r2SCAN gives a (100)-oriented surface of Ga3Co2Ca [#63] a vacuum work function of 3.3 eV.
PBEsol predicts that a (112)-oriented surface of VHfGe [#139] has a vacuum work function of 4.4 eV.
r2SCAN gives the (100) surface of MnGa2 [P4/mmm] a vacuum work function of 4.1 eV.
r2SCAN gives a (01-18)-oriented surface of TlMg3Y4 [#166] a vacuum work function of 3.7 eV.
r2SCAN gives a (11-26)-oriented surface of GaCu2Sr [#166] a vacuum work function of 3.2 eV.
r2SCAN predicts that the (110) surface of Cr3GaN [P-4m2] has a vacuum work function of 4.2 eV.
r2SCAN gives the (012) surface of NbNiGe [Pnma] (no spin) a vacuum work function of 4.4 eV.
r2SCAN gives a (103)-oriented surface of MoNb2Hf [#71] a vacuum work function of 3.6 eV.